Simulation summary

With ωB97M-V//ωB97X-D3(BJ), we obtain for the gas-phase dissociation GeMe(OH)3⁺ → GeMe(OH)2 + OH⁺ (remark: not checked against measurements) a dissociation energy at 0 K of 7.32 eV.
With ωB97M-V//ωB97X-D3(BJ), we obtain for the dissociation of WOI2⁻ into WOI and I⁻ in the gas phase (remark: not checked against measurements) a dissociation energy at 0 K of 2.53 eV.
Calculations on HfBr2⁺ → Br⁺ + HfBr in the gas phase with ωB97M-V//ωB97X-D3(BJ) (remark: not checked against measurements; includes a large, rough spin-orbit shift) yield a dissociation energy at 0 K of 8.66 eV.
Calculations on the gas-phase dissociation IrCp(C2H4)(CO)⁻ → IrCp(CO)⁻ + C2H4 with ωB97M-V//ωB97X-D3(BJ) (remark: not checked against measurements; the ion is at best metastable; a dipole-bound anion wouldn't show in this basis) yield a dissociation energy at 0 K of 0.65 eV.
Calculations on the gas-phase dissociation In(allyl)Me2⁻ (rearranged) → In(allyl)Me⁻ + CH3 with ωB97M-V//ωB97X-D3(BJ) (remark: not checked against measurements; a structure keeps a stray imaginary mode) yield a dissociation energy at 0 K of 1.55 eV.
Calculations on the gas-phase dissociation MeOH⁺ → OCH3⁺ (rearranged) + H (parent molecule: methanol) with ωB97M-V//ωB97X-D3(BJ) (remark: not checked against measurements) yield a dissociation energy at 0 K of 0.93 eV.
Calculations on PFCl⁺ formation from gaseous PF2Cl⁺ by neutral loss of F with ωB97M-V//ωB97X-D3(BJ) (remark: not checked against measurements) yield a dissociation energy at 0 K of 3.24 eV.
With ωB97M-V//ωB97X-D3(BJ), we obtain for the gas-phase dissociation ZnCl(hfac)⁻ → ZnCl⁻ + hfac (hfac: hexafluoroacetylacetonato) (remark: not checked against measurements) a dissociation energy at 0 K of 4.33 eV.
Calculations on the gas-phase dissociation Al(allyl)Me2⁻ → AlMe2⁻ + allyl with ωB97M-V//ωB97X-D3(BJ) (remark: not checked against measurements; the ion is at best metastable) yield a dissociation energy at 0 K of 2.04 eV.
Calculations on the gas-phase dissociation dmap⁺ (rearranged) → (CH3)2NCH2CHO + CH3⁺ (parent molecule: 1-dimethylamino-2-propoxyl radical) with ωB97M-V//ωB97X-D3(BJ) (remark: not checked against measurements) yield a dissociation energy at 0 K of 5.41 eV.
With ωB97M-V//ωB97X-D3(BJ), we obtain for NI⁺ formation from gaseous NOI⁺ by neutral loss of O (remark: not checked against measurements; spin-contaminated) a dissociation energy at 0 K of 6.26 eV.
Calculations on the gas-phase dissociation TaO(OMe)3⁺ → TaO(OMe)2⁺ + OCH3 with ωB97M-V//ωB97X-D3(BJ) (remark: not checked against measurements) yield a dissociation energy at 0 K of 2.90 eV.